wurtzite AlN (P63mc), W on Al's site, charge +1, spin 1, about C3v symmetry, nucleus: W with 5 N at 1.97 to 2.72 Å, part of the defect and with the most spin | DD-PBE0 on HSE06 geometries (remark: transition-metal guests' couplings missed their lab check; the orbital term is left out, and may be large; the isotropic part lacks core polarization) | axial hyperfine parameter b for ¹⁸³W (with A∥ = a + 2b): 10.8 MHz